{"compound": "cubic Mo1 Ta1 W2", "space_group": "Fm-3m", "system": "neutral vacant Ta site (Va_Ta), 32-atom supercell, referenced to the pure elements", "method": "PBEsol", "defect formation energy [eV]": 4.53}
{"compound": "trigonal Cd6 S1 Se7 Zn2", "space_group": "P3m1", "system": "neutral antisite S on the Se sublattice (S_Se) (site 1 of 7), 48-atom supercell, referenced to the pure elements", "method": "LDA", "remark": "doubtful: it includes the strain energy of another functional's geometry", "defect formation energy [eV]": -0.31}